Computed values

Cu1 Ga1 S4 Zn2 [No. 121] (uniaxially strained by -1% along [001]) was studied in PBE+rVV10L, where its average electron effective mass equals 0.16 m0.
Within rev-vdW-DF2, thortveitite-type In2Ge2O7 [No. 12] (uniaxially strained by -1% along [010]) is found to have an average electron effective mass of 0.23 m0.
Al1 N1 [No. 194] was studied in optB88-vdW, where its average electron effective mass equals 0.29 m0.
Within LDA, ordered AlP0.25As0.75 [No. 156] is found to have an average electron effective mass of 0.33 m0.